Computed values

monoclinic La3Zn2Cd4 [C2/m] by SevenNet-0 (machine-learned potential) → formation energy -0.36 eV atom⁻¹